ilmenite-type ZnGeO3 in R-3, Mg substituting for Zn, 1 in 8 by PBE -> substitution energy E_sub -3.0 eV
yttrium scandium indium nitride (YSc2InN4) in I-4m2, Si on the In site (Si_In), 1 out of 4 by PET-MAD-S 1.6 (machine-learned potential) -> substitution energy E_sub -0.4 eV
roquesite (copper indium disulfide), Se on the S site (Se_S), 1 out of 16 by PBEsol -> substitution energy E_sub 0.2 eV
BaCuGaP2 in I-4m2, Cd substituting for Ga, 1 in 5 by PBE -> substitution energy E_sub 0.4 eV